Computed values

intermediate in aqueous ClO⁻ oxidation of the Ge-Si bond in the Ge(SiH3)3-SiH3 SiGe cluster model, 3 further explicit waters, etchant at 1 mol/L, multistep oxidation; at this point: with the bond whole
functional: B3LYP-D4/C-PCM
Ge–Si distance to the leaving group: 2.405 Å

the second transition state in the aqueous cleavage of the Ge-Si bond of GeH(SiH3)2-SiH3 (a cluster model of SiGe) by NH2O⁻, 3 further explicit waters, etchant at 1 mol/L, direct path with no adduct; at this point: Ge-O forms and H transfer
functional: B3LYP-D4/C-PCM
Ge–Si distance to the leaving group: 4.403 Å
unsigned wavenumber of the imaginary mode: 1258 cm-1
r(Ge–O, forming): 2.442 Å
angle between the incoming and leaving groups at the reaction center: 43 °

first intermediate of Ge–Si bond scission in Ge(SiH3)(OH)2-SiH3 (SiGe cluster model) by aqueous OH⁻, 2 further explicit waters, etchant at 1 mol/L, associative path; at this point: adduct
functional: B3LYP-D4/C-PCM
Ge–Si distance to the leaving group: 2.403 Å